Computed values

Task: estimate the DFT-r2SCAN result for the Ba-Au-Al compound BaAu₆Al₄ in P1.
Answer: mean atoms-in-molecules (AIM) charge on Ba 1.37 e, mean atoms-in-molecules (AIM) charge on Au -1.42 e and mean atoms-in-molecules (AIM) charge on Al 1.79 e